DFT-r2SCAN predicts that an In atom (with a share of the trapped electrons; neighbours O at 2.07, 2.14, 2.20, 2.28 and 2.43 Å; nearest metal In at 2.85 Å; 1.89 Å from the defect) at an O vacancy holding one H (charge -1; as H on metal; the missing O was bonded to 3 In; nearest metals In at 1.9 Å, In at 1.9 Å, In at 2.0 Å, Zn at 2.9 Å and Ga at 3.5 Å) in a-InGaZnO₄ obtained at a quenching rate of 3 K ps⁻¹ (remark: such values missed their lab check, which had only other elements; a learned potential made the glass; metals trap two of the electrons, and in HSE06 such forms are almost never as stable as charge +1; includes a lasting rearrangement of the glass; the sign means little, as η is near 1) has a ¹¹⁵In nuclear quadrupole coupling constant (C_Q) of 119 MHz and a ηQ of 0.93.

ωB97M-V//r2SCAN+rVV10 predicts that atomic N adsorbed on amorphous SiO2 with 2.1 OSiMe3 and 2.1 OH per nm² (coverage 0.69 per nm²) (remark: not checked against measurements; distant slab atoms move, so it may depend on the cell's size; one small patch, and a learned potential made the glass; the surface is metastable, as it has a lower form; at best metastable, as a reacted form is lower in r2SCAN+rVV10; a bond of the surface opens) has an adsorption energy (negative if bound) of -1.06 eV and an adsorption energy using one-half the total energy of free N₂ as the zero of 3.95 eV.